* monoclinic CaGeSe2 in Pm, #6: derived from AMSET without the carriers' screening of phonons (r2SCAN's bands fitted to HSE06's, with spin-orbit coupling), and from the phonons' Boltzmann equation (r2SCAN+rVV10) peak p-type ZT at 900 K with the lattice thermal conductivity scaled from 300 K 0.56
* rhombohedral PdSr4O6 in R-3c, #167: derived from AMSET without the carriers' screening of phonons (r2SCAN's bands fitted to HSE06's, with spin-orbit coupling), and from the phonons' Boltzmann equation (r2SCAN) peak p-type ZT at 900 K with the lattice thermal conductivity scaled from 300 K 0.074
* tetragonal ordered Mg0.2Zn0.8Te in I-4, #82, temperature: 900, bands: hse06, carriers: holes, doping: 19: derived from AMSET without the carriers' screening of phonons (r2SCAN's bands fitted to HSE06's, with spin-orbit coupling), and from the phonons' Boltzmann equation (r2SCAN) peak p-type ZT at 900 K with the lattice thermal conductivity scaled from 300 K 0.332
* orthorhombic germanium(IV) selenide in Fdd2, #43: derived from AMSET without the carriers' screening of phonons (r2SCAN's bands fitted to HSE06's, with spin-orbit coupling), and from the phonons' Boltzmann equation (r2SCAN+rVV10) peak p-type ZT at 900 K with the lattice thermal conductivity scaled from 300 K 0.73
* monoclinic GaCsSe3 in P2_1/c, #14: derived from AMSET without the carriers' screening of phonons (r2SCAN's bands fitted to HSE06's, with spin-orbit coupling), and from the phonons' Boltzmann equation (r2SCAN+rVV10) peak p-type ZT at 900 K with the lattice thermal conductivity scaled from 300 K 0.392
* K2ZnSnTe4 in I-42m: derived from AMSET without the carriers' screening of phonons (r2SCAN's bands fitted to HSE06's, with spin-orbit coupling), and from the phonons' Boltzmann equation (r2SCAN+rVV10) peak p-type ZT at 900 K with the lattice thermal conductivity scaled from 300 K 1.319
* rhombohedral SnZrO3 in R-3, #148: derived from AMSET without the carriers' screening of phonons (r2SCAN's bands fitted to HSE06's, with spin-orbit coupling), and from the phonons' Boltzmann equation (r2SCAN+rVV10) peak p-type ZT at 900 K with the lattice thermal conductivity scaled from 300 K 0.060
* tetragonal lead(II) titanate in P4mm, #99: derived from AMSET without the carriers' screening of phonons (r2SCAN's bands fitted to HSE06's, with spin-orbit coupling), and from the phonons' Boltzmann equation (r2SCAN+U) peak p-type ZT at 900 K with the lattice thermal conductivity scaled from 300 K 0.249
* rhombohedral ordered Mg0.8Zn0.2Se in R3m, #160: derived from AMSET without the carriers' screening of phonons (r2SCAN's bands fitted to HSE06's, with spin-orbit coupling), and from the phonons' Boltzmann equation (r2SCAN) peak p-type ZT at 900 K with the lattice thermal conductivity scaled from 300 K 0.081
* Ba3GaN3 in P63/m: derived from AMSET without the carriers' screening of phonons (r2SCAN's bands fitted to HSE06's, with spin-orbit coupling), and from the phonons' Boltzmann equation (r2SCAN) peak p-type ZT at 900 K with the lattice thermal conductivity scaled from 300 K 0.565
* trigonal In4Sb2S9 in P-3c1, #165: derived from AMSET without the carriers' screening of phonons (r2SCAN's bands fitted to HSE06's, with spin-orbit coupling), and from the phonons' Boltzmann equation (r2SCAN) peak p-type ZT at 900 K with the lattice thermal conductivity scaled from 300 K 0.64
* rhombohedral Nb3TiO6 in R-3, #148: derived from AMSET without the carriers' screening of phonons (r2SCAN's bands fitted to HSE06's, with spin-orbit coupling), and from the phonons' Boltzmann equation (r2SCAN+U) peak p-type ZT at 900 K with the lattice thermal conductivity scaled from 300 K 0.073